First-principles data

[r2SCAN meta-GGA] CrB-type niobium monoboride (space group Cmcm): mean Bader effective charge Q_B of Nb = 1.08 e, mean Bader effective charge Q_B of B = -1.08 e